With DFT (r2SCAN), we obtain for Na₂HgSe₂ (100) (I4/mmm) (10.6 Å thick layer) an electron affinity of 3.48 eV.